| Crystal | Case | Method | Remark | Energy of the transition state less that on the clean surface, both relative to the gas [eV] |
|---|---|---|---|---|
| SiHCl$_{3}$* → SiCl$_{3}$* + H* on Cl-precovered, Si-terminated tetragonal WSi$_{2}$(112) (8.0 Cl/nm²) | simulation cell of 1.24 nm² in the surface plane | optB88-vdW//rev-vdW-DF2 | the same calculation in rev-vdW-DF2 missed its lab check on clean surfaces' barriers; the surface itself rearranges; counts from the reactant's rearranged layer; the top may be too high, as its layer is in a higher form than the reactant's; may include a further rebuilding of the surface; it binds differently on the clean surface | 2.67 |
| Al(CH$_{3}$)$_{3}$(a) → Al(CH$_{3}$)$_{2}$(a) + CH$_{3}$(a) on Al-terminated Al$_{3}$Ta(110) with 3.6 adsorbed N(CH$_{3}$)$_{2}$ per nm² | simulation cell of 1.4 nm² in the surface plane | RPBE//rev-vdW-DF2 | the saddle has no imaginary mode on a rigid slab; the layer rearranges into a higher form than its reference, and a lower one may exist; the barrier may be too low, as DFT didn't follow the whole path; the saddle is mainly another motion than the bond's breaking; it binds differently on the clean surface; the clean surface's value is doubtful | 1.80 |
| the reaction MoO2(acac)2* + O* → MoO2(acac)* + CH3C(O)2CHC(CH3)O* on Mo(321) precovered with 7.8 O per nm² | 1.67 nm² cell, acac: acetylacetonate | RPBE//rev-vdW-DF2 | the clean surface was searched harder than the layer; only an estimate, as no saddle converged; it binds differently on the clean surface; the clean surface's cell may differ in width; the clean surface's value is doubtful | 4.15 |
| dissociation of adsorbed NbF$_{5}$ into NbF$_{4}$* and F* on Si-terminated NbSi$_{2}$(10-12) bearing 6.5 CH$_{3}$ per nm² | simulation cell of 1.53 nm² in the surface plane | RPBE//rev-vdW-DF2 | the surface itself rearranges; the layer rearranges into a higher form than its reference, and a lower one may exist; may include a further rebuilding of the surface; only an estimate, as no saddle converged; it binds differently on the clean surface | 1.82 |
| reaction AlI3* → AlI2* + I* on Al-terminated γ-TiAl(110) precovered with 8.8 CH3 per nm² | simulation cell of 1.37 nm² in the surface plane | RPBE//rev-vdW-DF2 | the layer has a lower arrangement that the search missed; the barrier may be too high, as the path starts above the reactants' lowest state; the saddle has no imaginary mode on a rigid slab; the surface itself rearranges; the search may have missed a lower arrangement of the layer; may include a further rebuilding of the surface; the layer is metastable; the clean surface's value is doubtful | 3.84 |
| the reaction Ru(C6H6)(chd)* → Ru(cyclo[CH2CHCHCHCHCH])(C6H6)* + H* on Ru(10-15) precovered with 5.9 CO per nm² | 1.69 nm² cell, chd: 1,3-cyclohexadiene | RPBE//rev-vdW-DF2 | the clean surface's value is doubtful | 1.33 |
| reaction H2* → 2 H* on Al-terminated Al3Ti(110) precovered with 21.4 H per nm² | simulation cell of 1.4 nm² in the surface plane | r²SCAN+rVV10//rev-vdW-DF2 | the same calculation in rev-vdW-DF2 missed its lab check on clean surfaces' barriers; the barrier may be too high, as the path starts above the reactants' lowest state; the layer rearranges into a higher form than its reference, and a lower one may exist; DFT didn't follow the whole path; the clean surface's value is doubtful; it binds differently on the clean surface | 0.97 |
| reaction Ni(tmeda)Cl2* → Ni(CH3N(CH2)CH2CH2N(CH3)CH3)Cl2* + H* on Ni/Si-terminated NiSi(111) precovered with 7.8 Ni per nm² | 1.54 nm² cell, tmeda: tetramethylethylenediamine | RPBE//rev-vdW-DF2 | may be bound too weakly, as this method favours another spin; the clean surface's value is doubtful; it binds differently on the clean surface | -1.15 |
| SiH$_{3}$N(CH$_{3}$)$_{2}$* → N(CH$_{3}$)$_{2}$* + SiH$_{3}$* on Ta-precovered, Si-terminated TaSi$_{2}$(10-12) (17.7 Ta/nm²) | simulation cell of 1.53 nm² in the surface plane | RPBE//rev-vdW-DF2 | the layer has a lower arrangement that the search missed; the clean surface's value is doubtful; further bonds break past the saddle | -2.28 |
| the reaction Ti(N(CH3)2)2Cl2* → Ti(CH3NCH2)(N(CH3)2)Cl2* + H* on Si-terminated C54-TiSi2(111) precovered with 8.8 Si per nm² | 1.36 nm² cell | r²SCAN+rVV10//rev-vdW-DF2 | the same calculation in rev-vdW-DF2 missed its lab check on clean surfaces' barriers; it binds differently on the clean surface | 0.61 |
| N$_{2}$H$_{4}$* → 2 NH$_{2}$* on Cp-precovered Ir(111) (1.9 Cp/nm²) | simulation cell of 1.61 nm² in the surface plane | r²SCAN+rVV10//rev-vdW-DF2 | the same calculation in rev-vdW-DF2 missed its lab check on clean surfaces' barriers; the layer has a lower arrangement that the search missed; the clean surface's cell may differ in width | 0.49 |
| I loss from SiH$_{2}$I$_{2}$* to give SiH$_{2}$I* and I* on the Si-terminated (110) facet of Mo$_{3}$Si already carrying 8.9 Si adatoms per nm² | simulation cell of 1.35 nm² in the surface plane | r²SCAN+rVV10//rev-vdW-DF2 | the same calculation in rev-vdW-DF2 missed its lab check on clean surfaces' barriers; DFT didn't follow the whole path; it binds differently on the clean surface | 1.50 |
| Al(CH$_{3}$)$_{3}$* → Al(CH$_{3}$)$_{2}$* + CH$_{3}$* elementary step on rhodium (111) with 1.3 acac ligands per square nanometre | 1.57 nm² cell, acac: acetylacetonate | r²SCAN+rVV10//rev-vdW-DF2 | the same calculation in rev-vdW-DF2 missed its lab check on clean surfaces' barriers; the slab's lower magnetic state isn't used; the clean surface's cell may differ in width; the top lies below the separated reactants or products | 0.06 |
| the reaction Al(CH3)2Cl* → Al(CH3)2* + Cl* on Al-terminated RuAl(100) precovered with 1.9 chd per nm² | 1.61 nm² cell, chd: 1,3-cyclohexadiene | rev-vdW-DF2 | this method missed its lab check on clean surfaces' barriers; the clean surface's cell may differ in width | -0.03 |
| the reaction AlH3(N(CH3)3)* → AlH2(N(CH3)3)* + H* on Al/Ni-terminated NiAl(110) precovered with 3.0 (EtCp) per nm² | 1.64 nm² cell | rev-vdW-DF2 | this method missed its lab check on clean surfaces' barriers; the clean surface's cell may differ in width | 0.86 |
| surface step NiCl$_{2}$* + H* → NiCl* + HCl* on the Si-terminated NiSi$_{2}$(111) surface carrying 7.8 preadsorbed H per nm² | simulation cell of 1.15 nm² in the surface plane | r²SCAN+rVV10//rev-vdW-DF2 | the same calculation in rev-vdW-DF2 missed its lab check on clean surfaces' barriers; the layer rearranges into a higher form than its reference, and a lower one may exist | 0.57 |
| reaction Co(CH$_{2}$CHCH$_{2}$)(CO)$_{3}$* → Co(CH$_{2}$CHCH$_{2}$)(CO)$_{2}$* + CO* on Co/Si-terminated CoSi(100) precovered with 2.6 N(CH$_{3}$)$_{2}$ per nm² | simulation cell of 1.56 nm² in the surface plane | RPBE//rev-vdW-DF2 | the clean surface's value is doubtful | 0.85 |
| reaction Si2H6* → SiH3SiH2* + H* on Si-terminated IrSi(011) (axes b < a < c) precovered with 2.5 CH2CHCH2 per nm² | simulation cell of 1.57 nm² in the surface plane | RPBE//rev-vdW-DF2 | the saddle has no imaginary mode on a rigid slab; the saddle is mainly another motion than the bond's breaking; it binds differently on the clean surface | 0.09 |
| SiH$_{2}$I$_{2}$* → SiH$_{2}$I* + I* on Co-precovered, Si-terminated CoSi$_{2}$(111) (5.4 Co/nm²) | simulation cell of 1.12 nm² in the surface plane | r²SCAN+rVV10//rev-vdW-DF2 | the same calculation in rev-vdW-DF2 missed its lab check on clean surfaces' barriers; the saddle has no imaginary mode on a rigid slab; may include the slab's own magnetism; the barrier may be too low, as DFT didn't follow the whole path; an earlier saddle may be higher; it binds differently on the clean surface | -2.28 |
| the reaction Cu(hfac)(vtms)* → Cu(vtms)* + hfac* on Al-terminated θ-CuAl2(001) precovered with 1.6 hfac per nm² | 1.83 nm² cell, hfac: hexafluoroacetylacetonate, vtms: vinyltrimethylsilane, SiC5H12 | rev-vdW-DF2 | this method missed its lab check on clean surfaces' barriers; the layer rearranges into a higher form than its reference, and a lower one may exist; it binds differently on the clean surface | 1.73 |
| the reaction AlH(CH3)2* → Al(CH3)2* + H* on Al/Sc-terminated Al3Sc(111) precovered with 4.3 N(CH3)2 per nm² | 1.16 nm² cell | RPBE//rev-vdW-DF2 | it binds differently on the clean surface | 0.89 |
| reaction Si3H8* → SiH3SiH2* + SiH3* on Ru/Si-terminated CsCl-type RuSi(110) precovered with 7.2 Cl per nm² | simulation cell of 0.97 nm² in the surface plane | r²SCAN+rVV10//rev-vdW-DF2 | the same calculation in rev-vdW-DF2 missed its lab check on clean surfaces' barriers; the surface itself rearranges; the layer rearranges into a higher form than its reference, and a lower one may exist; the clean surface was searched harder than the layer; only an estimate, as no saddle converged | 1.33 |
| transfer of one hydrogen atom from AlH(CH$_{3}$)$_{2}$* to the surface, leaving Al(CH$_{3}$)$_{2}$*, on Al/Rh-terminated RhAl(110) with Rh preadsorbed at an areal density of 15.8 nm⁻² | simulation cell of 1.01 nm² in the surface plane | RPBE//rev-vdW-DF2 | the clean surface was searched harder than the layer; the clean surface's value is doubtful; the top lies below the separated reactants or products | -0.53 |